Computed values

Q: What does B2GP-PLYP-D3(BJ)//ωB97X-D3(BJ) give for the gas-phase dissociative electron attachment e⁻ + HfMeF → HfF⁻ + CH3 (remark: not checked against measurements; the spin-orbit correction may lower a closed shell slightly too much)?
A: The thermochemical threshold energy at 0 K is 2.86 eV.

Q: What does RPBE give for an isolated Rh adatom on Rh(111) with in-surface Si at a concentration of 1/4 ML (remark: the same calculation in r2SCAN+rVV10 missed its lab check on metal adatoms; the added element's arrangement is assumed)?
A: The adsorption energy from the free atom (negative if bound) is -4.386 eV.

Q: What does r2SCAN give for a vacancy of Si in zinc-blende SiGe (F-43m) (an ordered alloy, net spin 2 μB at charge -2 and 1 μB at charge -3) (remark: the spin is unsure; one charge would lose its carrier to a band; the carrier changes its orbital on the way; from an extrapolated curve; such barriers missed their lab check, and real ones can be far lower)?
A: The classical capture barrier from the configuration-coordinate curves (electron capture at charge -2) is 0.12 eV.

Q: What does rev-vdW-DF2 give for the Al(C₂H₅)Cl* fragmentation step giving AlCl* + C₂H₅* on a RhAl(110) slab with an Al/Rh mixed termination (remark: this method puts whole depositions too far uphill)?
A: The reaction energy (each species adsorbed separately) is 0.09 eV.

Q: What does PBEsol on r²SCAN+rVV10 geometries give for a short-circuited TiN(111)/Hf₀.₅Zr₀.₅O₂(001)/TiN(111) capacitor with a polar Pca2_1 film and Ti-terminated electrodes (8 cation planes thick, ordered alloy, rock-salt TiN strained to fit the film, abrupt single-domain model, polarization counted from cubic fluorite, with 1/6 O added for each outermost cation at its top interface, polarized toward the top interface) (remark: the same calculation in HSE06 missed its lab check; sensitive to spin)?
A: The electron barrier (interface that the polarization points away from) is 0.72 eV, the electron barrier (interface that the polarization points toward) is 0.74 eV, the hole barrier (interface that the polarization points away from) is 3.31 eV and the hole barrier (interface that the polarization points toward) is 3.29 eV.

Q: What does PBE0-D3(BJ) on r²SCAN+rVV10 geometries give for the reaction Ta-N + HF → Ta-F + H-N of one molecule with one Ta-N bond in amorphous Ta3N5 (at one 1.91 Å bond picked for a low product, with the attacked Ta bonded to 4 N, and the leaving N to 3 Ta at angles of 109° and 133° to the bond) (remark: the same calculation in r2SCAN+rVV10 missed its lab check on reaction energies; a learned potential made the glass; other bonds change too; the search is unsure in glasses with a metal; the molecule splits at another bond first; the attacked bond doesn't fully break)?
A: The reaction energy (from the free gas and the empty glass, negative if favourable) is -1.86 eV.

Task: estimate the LDA result for (Na, Y)-codoped w-ZnO with Na on 8.33% and Y on 8.33% of cation sites (stress-free, one quasi-random Zn40Na4Y4O48 cell) (remark: not checked against measurements).
Answer: longitudinal sound speed along c at open circuit 5.92 km/s

Q: What does scalar-relativistic MP2 give for an isolated pair of neutral Cr and Ru atoms (lowest electronic state found, relative to the separate atoms) (remark: not checked against measurements)?
A: The interaction energy (0.3 Å apart) is 7038.8 eV, the interaction energy (0.35 Å apart) is 4704.2 eV, the interaction energy (0.4 Å apart) is 3280.7 eV, the interaction energy (0.45 Å apart) is 2353.1 eV, the interaction energy (0.5 Å apart) is 1726.7 eV and the interaction energy (0.6 Å apart) is 972.0 eV.

Q: What does ωB97M-V/SMD//B3LYP-D4 give for the third transition state in the aqueous cleavage of the Al-Sb bond of Al(OH)2(H2O)-SbH2 (a cluster model of AlSb) by HCl (3 further explicit waters, etchant at 1 mol/L, its parts already together, a path on which the metal first binds the new group; at this point: H transfer)?
A: The intrinsic atomic orbital charge on the central Al is 1.43 e and the intrinsic atomic orbital charge on the leaving Sb is -0.25 e.

Task: estimate the r2SCAN result for a Zn atom (neighbours O at 1.87, 1.88 and 2.06 Å; nearest metal In at 2.81 Å; 2.02 Å from the defect) at an O vacancy (charge +1; the missing O was bonded to 3 In and 1 Zn; nearest metals In at 2.0 Å, Zn at 2.0 Å, In at 2.4 Å, In at 2.8 Å and Zn at 3.7 Å) in amorphous phase of In-Ga-Zn-O with 1:1:2 cation stoichiometry (remark: a learned potential made the glass; this form is never the stable one in HSE06).
Answer: net s spin on the atom (in its PAW sphere) 0.020 electrons, net p spin on the atom (in its PAW sphere) 0.035 electrons and net d spin on the atom (in its PAW sphere) 0.016 electrons

Task: estimate the r²SCAN+rVV10 result for the etch step *GaCl2 + HF(g) → *GaCl2-F + H (on 1 N) (HF splitting its H-F bond) on GaN(0001), with three Cl for every four top Ga atoms (1.05 nm² cell) (remark: the polar slab has an unscreened field; the saddle covers only a later part of the step).
Answer: zero-point correction to the activation barrier (from the adsorbed state) -0.07 eV and zero-point correction to the transition-state energy (relative to the separated reactants) 0.00 eV

Task: estimate the DD-PBE0 result for F on O's site in amorphous InGaZnO4 (cooled at 270 K/ps) (at an O site originally bonded to Ga at 1.90 Å, Ga at 2.04 Å, In at 2.12 Å, In at 2.30 Å) (remark: a learned potential made the glass; not checked against measurements; one site in one model).
Answer: reaction energy of filling the O vacancy (negative if favourable) (from ½F2, charge 0 when empty and +1 when filled, Fermi level at the conduction band minimum) -4.37 eV and reaction energy of filling the O vacancy (negative if favourable) (from ½F2, charge +2 when empty and +1 when filled, Fermi level at the conduction band minimum) -3.94 eV

Q: What does transition-state theory on rev-vdW-DF2//r²SCAN+rVV10 give for MoCl5 adsorbed on a full inhibitor layer of methanethiol (bound by MeSH → CH3S* + ½ H2; 6.2 per nm²) on clean (100) surface of TiN (1.78 nm² cell, gas at 10 Pa) (remark: not checked against measurements; it binds more strongly between the inhibitors; its electronic state is in doubt; the adsorbed precursor is ionized, so this holds only at about one per cell; with estimated vibrations)?
A: The log10 of the equilibrium fractional coverage by the intact molecule, ignoring reactions (400 °C) is -5.3.

Q: What does rev-vdW-DF2 give for atomic I adsorbed on Mo/Si-terminated tetragonal MoSi2(110) (remark: this method missed its lab check on binding energies)?
A: The harmonic free energy of adsorption at 10 Pa (200 °C) is -1.90 eV, the harmonic free energy of adsorption at 10 Pa (300 °C) is -1.70 eV and the harmonic free energy of adsorption at 10 Pa (400 °C) is -1.50 eV.

Task: estimate the r²SCAN+rVV10 result for lanthanum-doped zinc blende Al₀.₆₇Sc₀.₃₃N, 8.33 at.% on the cation sublattice (stress-free, one quasi-random Al28Sc16La4N48 cell).
Answer: effective coordination number of Al 4.0, mean bond length of Al 1.922 Å, effective coordination number of Sc 4.0, mean bond length of Sc 2.084 Å, effective coordination number of La 4.0 and mean bond length of La 2.332 Å

Q: What does PBEsol on HSE06 geometries give for an O vacancy (charge 0; 2.2 Å into the amorphous SiO2 from the Si/SiO2 interface at the channel's upper face; nearest its centre are Si at 1.2 Å, Si at 1.4 Å and O at 2.2 Å) in a stack of Hf0.5Zr0.5O2/SiO2 on Si(001) (remark: atoms' shifts narrowly missed their lab check; one small model of the interface)?
A: The initial-state O 1s binding-energy shift caused by the defect (one atom 2.8 Å from the defect's centre) is -0.04 eV, the initial-state Si 2p binding-energy shift caused by the defect (mean over 2 atoms 3.4 Å from the defect's centre) is -0.03 eV, the initial-state Si 2p binding-energy shift caused by the defect (one atom 3.5 Å from the defect's centre) is 0.06 eV, the initial-state O 1s binding-energy shift caused by the defect (one atom 3.7 Å from the defect's centre) is 0.00 eV, the initial-state O 1s binding-energy shift caused by the defect (mean over 2 atoms 3.8 Å from the defect's centre) is -0.03 eV and the initial-state Si 2p binding-energy shift caused by the defect (one atom 3.8 Å from the defect's centre) is 0.08 eV.

Task: estimate the r2SCAN result for an As dangling bond (backed by two Ga and one Al) near the interface of Al2O3 on As-terminated GaAs(001) (1.0 Å into the GaAs from interface 2, the lower As-terminated (001) face of GaAs against Al2O3, total charge 0, reaction: As• + H2O → As-OH + H) (remark: one path at one site in one model; the released atom ends up bonded, not free; an end point may not be fully relaxed; the path dips below its start; the reactants have a lower arrangement; the products have a lower arrangement; not checked against measurements).
Answer: reaction energy (final less initial state) 1.04 eV

Q: What does one-shot HSE06 on r²SCAN+rVV10 orbitals and geometries give for a freestanding (100)-oriented nonpolar Pbcn ZrO₂ thin film with a thickness of 6 cation layers (indexed on a 5.0 × 5.6 × 5.2 Å cell, at +1.5% biaxial strain, bare) (remark: not checked against measurements; the Pbcn crystal isn't quite a minimum)?
A: The surface energy (mean of both faces, relative to the equally strained crystal) is 1.78 J/m² and the energy relative to the bulk monoclinic (P21/c) phase without strain is 654.7 meV per cation.

Q: What does PBE0-D3(BJ)//ωB97X-D3(BJ) give for the gas-phase dissociative ionization e⁻ + LuCl → Lu⁺ + Cl + 2 e⁻ (remark: not checked against measurements)?
A: The thermochemical threshold energy at 0 K is 11.07 eV.

Q: What does DD-r²SCAN give for a fluorine interstitial defect paired with a hydrogen interstitial defect (Fᵢ–Hᵢ) in m-HfO₂ (net spin 0 μB at charge 0 and 1 μB at charge -1) (remark: one charge is never the lowest (negative U))?
A: The transition level above valence band (0/-1) is 6.10 eV and the transition level below conduction band (0/-1) is 0.48 eV.

Q: What does ωB97M-V/C-PCM//B3LYP-D4 give for the aqueous cleavage of the Ti-O bond of Ti(OH)2F-OTi(OH)3 (a cluster model of TiO2) by H2O2 (keeping its O-O bond) (3 further explicit waters, etchant at 1 mol/L, a path on which the metal first binds the new group) (remark: this method missed its lab check; the metal has fewer neighbors than in many solids, so may react far more easily than its film; the metal may hold too few waters; ωB97M-V's barriers on metals are below measured ones; forms with a further bridge, which can be much lower, were left out)?
A: The Gibbs energy barrier at 25 °C (largest rise from the reactants or any minimum reached first) is 55.1 kJ/mol and the log10 of the Eyring rate per bond in s⁻¹ (25 °C, 1 mol/L of etchant) is 3.1.

Task: estimate the r²SCAN+rVV10 result for the reaction OH* + CF3COOH → O2CCF3* + H2O (surface group's replacement) on hydroxylated MgO(111) with 13.1 bridging OH groups nm⁻² (0.91 nm² cell) (remark: the saddle covers only a later part of the step; the saddle may be that of another motion).
Answer: zero-point correction to the activation barrier (from the start of the path) 0.00 eV and zero-point correction to the transition-state energy (relative to the separated reactants) -0.02 eV

Q: What does PBEsol give for Cl at the coincidence interface of Rh(111) with TiN(001) (one solute atom per 1.00 nm², matched at 16:11 surface cells, rotated by 4.3°, TiN strained by 2.4% and -0.8%) (remark: the same calculation in r2SCAN missed its lab check; an idealized interface, with no sites tried inside the TiN)?
A: The Rice-Wang change in the work of separation per solute atom (negative if embrittling) (solute on the TiN fracture surface) is -3.19 eV.

Task: estimate the RPBE on r²SCAN+rVV10 geometries result for single Bi atom on freestanding 1T-ZrS₂ monolayer with two S vacancies at nearest sites on opposite faces (remark: the same calculation in r2SCAN+rVV10 missed its lab check; may not be converged; the empty opening is metastable).
Answer: binding energy (at its deepest site, against the free atom, positive if bound) 2.38 eV, energy relative to the free atom (at the transition state for passing through) -0.59 eV, energy relative to an adatom on the pristine sheet (at its deepest site) -2.08 eV and energy relative to an adatom on the pristine sheet (at the transition state for passing through) -0.30 eV